| compound | symmetry | functional | remark | result |
|---|---|---|---|---|
| NaCuPS$_4$ | I4/mcm | r2SCAN | - | cell volume per atom 23.3 Å3/atom |
| V$_4$FeIr$_5$ | P4/mmm | r2SCAN | - | DOS(E$_F$) (with SOC) 0.80 per eV per atom; cohesive energy E$_c$ including the spin-orbit interaction 5.99 eV atom⁻¹ |
| Ba$_2$Pd$_2$Zn$_{15}$ | R$\bar{3}$m | r2SCAN | - | average Bader charge of Ba 1.14 e; average Bader charge of Pd -0.57 e; average Bader charge of Zn -0.08 e |
| SrGeV$_2$O$_8$ | C2/c | r2SCAN shifted to the HSE06 gap | - | n(0) 1.95; clamped-ion dielectric permittivity ε(∞) 3.80; 589 nm refractive index 2.00; optical anisotropy Δn in the long-wavelength limit 0.073; birefringence at 589 nm 0.076; Abbe number (ν$_d$) 27 |
| KV$_4$O$_8$ | C2/m | r2SCAN+U | - | shear modulus G 56.2 GPa; Young's modulus (Y) 149 GPa; Poisson ratio 0.33; density ρ 4.22 g/cm³; bulk modulus 144 GPa; universal anisotropy index A^U 1.6 |
| CaPd$_4$Si$_4$ | P4$_2$/nmc | r2SCAN | - | absorption cross section per particle volume (C$_{abs}$/V) for a small sphere immersed in water, 400 to 700 nm 17 μm²/μm³; absorption cross section per particle volume (C$_{abs}$/V) for a small sphere immersed in water, 700 to 1350 nm 5.4 μm²/μm³ |
| TiWGe | Pnma | r2SCAN | - | imaginary part of the interband dielectric function at 3 eV 16; imaginary part of the interband dielectric function at 5 eV 8.5 |
| CuSO$_4$·5H$_2$O | P$\bar{1}$ | r2SCAN+rVV10 | - | stiffness coefficient c$_{24}$ 2.8 GPa; stiffness coefficient c$_{25}$ -5.5 GPa; stiffness coefficient c$_{26}$ 2.2 GPa; stiffness coefficient c$_{34}$ -0.5 GPa; stiffness coefficient c$_{35}$ -2.8 GPa; stiffness coefficient c$_{36}$ -0.2 GPa |
| TlAgFeCl$_5$ | C2/c | HSE06 | - | theoretical direct gap E$_g$^dir 1.93 eV; bandgap calculated with spin–orbit coupling (SOC) 1.90 eV |
| Ta$_2$NbRh | Ama2 | r2SCAN | - | unscreened plasma frequency 3.74 eV; root-mean-square Fermi velocity 4.65 ×10⁵ m/s; product of resistivity and mean free path 16.9 ×10⁻¹⁶ Ω m²; minimum plasma frequency 3.73 eV; largest principal value of ω$_p$ 3.76 eV; best-axis ρλ 16.7 ×10⁻¹⁶ Ω m² |
| Ba$_3$TiSn$_2$O$_9$ | P$\bar{3}$m1 | r2SCAN | - | principal EFG component V$_{zz}$ at the Ti site 0.36 ×10²¹ V/m²; asymmetry parameter η of the Ti EFG tensor 0.00; absolute value of the nuclear quadrupole coupling constant of titanium 2.15 MHz; position of the highest-frequency peak in the titanium NQR spectrum 0.460 MHz; principal EFG component V$_{zz}$ at the Sn site -0.19 ×10²¹ V/m²; asymmetry parameter η of the Sn EFG tensor 0.00 |
| Y$_3$Ir$_2$Cu$_2$Si$_4$ | Immm | r2SCAN | - | NN Cu–Si separation 2.30 Å; NN Ir–Si separation 2.40 Å; NN Y–Si separation 3.03 Å; NN Y–Cu separation 3.04 Å |
| K$_2$ZrAs$_2$S$_6$ | P$\bar{3}$ | r2SCAN+rVV10 | - | formation energy from the elements -1.08 eV atom⁻¹ |
| Sr$_3$MgH$_8$ | P6$_3$mc | r2SCAN | - | hole effective mass in the ab plane 2.7 m0; hole eff. mass (c direction) 2.0 m0 |
| ScFePt2 | P4/mmm | r2SCAN | metallic, and in good metals electrons carry most of the heat | K/μ 2.36; longitudinal speed of sound 4.56 km s⁻¹; transverse acoustic velocity 2.37 km s⁻¹; mean acoustic wave velocity 2.66 km s⁻¹; Debye characteristic temperature 318 K; amorphous limit of the lattice thermal conductivity 0.84 W/(m K) |
| CuAgZn$_2$ | P4/mmm | r2SCAN | - | ρ × λ (worst axis) 10.0 ×10⁻¹⁶ Ω m² |
| C7H4Ag2O6S | C2/c | r2SCAN+rVV10 shifted to the HSE06 gap | - | RI at 589 nm (along b) 1.84; 589 nm index of refraction with vibration direction nearly normal to (001) 1.90; refractive index at 589 nm in a direction 6° from the a axis 2.06 |
| FrAuPo | Pmma | r2SCAN+rVV10 | - | cell volume per atom 41.7 Å3/atom |
| Y2MgRu | P4/mmm | r2SCAN | - | Y 4d PDOS at E$_F$ (states/eV/Y atom) 0.54; Ru 4d PDOS at E$_F$ (states/eV/Ru atom) 0.41 |
| CuGa$_2$AsSe$_2$ | Cmc2$_1$ | r2SCAN | - | hole eff. mass (c direction) 0.40 m0; hole effective mass along the b axis 1.1 m0; effective mass of holes in the a direction 13 m0 |
| Pd$_4$PtSn | Cmmm | r2SCAN | - | average Bader charge of Pd -0.13 e; average Bader charge of Pt -0.51 e; average Bader charge of Sn 1.04 e |
| AcPdRuO$_6$ | P$\bar{3}$1c | r2SCAN | - | cell volume per atom 14.1 Å3/atom |
| Cs$_3$PaPu$_2$Te$_6$ | C2/m | r2SCAN+rVV10 | - | spontaneous magnetization 0.28 T; spin polarization of the density of states at the Fermi level 100 % |
| Ti$_3$VFe$_8$ | R3m | r2SCAN | - | formation energy from the elements -0.15 eV atom⁻¹ |